{"formula": "MgZn3Cd6In6", "sg": "P1", "xc": "DFT (PBEsol)", "average distance between Zn and its 12 nearest neighbours [Å]": 3.141}